DFT results

formula; case; theory; remark; result
bare Ru(10-10); inhibitor layer of (dimethylamino)trimethylsilane (bound by SiMe3(NMe2) → SiC5H14N* + ½ H2), 0.92 nm² cell; RPBE//r²SCAN+rVV10; "r2SCAN+rVV10 missed its lab check on layers' densities and losses; its electronic state is in doubt"; saturation coverage, until sites run out or further molecules gain over 1.3 eV less than the first 2.2 molecules per nm²
amorphous HfO2 with 6.7 OH per nm²; inhibitor layer of (dimethylamino)dimethyl(3,3,3-trifluoropropyl)silane (bound by SiMe2(C2H4CF3)(NMe2) + H* → SiC5H10F3* + C2H7N), 1.19 nm² cell; optB88-vdW//r²SCAN+rVV10; "r2SCAN+rVV10 missed its lab check on layers' densities and losses; one patch of a glass that a learned potential made"; saturation coverage, until sites run out or further molecules gain over 0.5 eV less than the first 1.7 molecules per nm²